Computed values

formula; space group; case; method; result
HfPt4Se7Te3; P3m1; on the lattice of HfSn4Se7Te3; rev-vdW-DF2; density of states within about 0.4 eV of the Fermi level 0.313 states/eV per atom
AuCuS; Cmcm; -; LAK; theoretical band gap 0.35 eV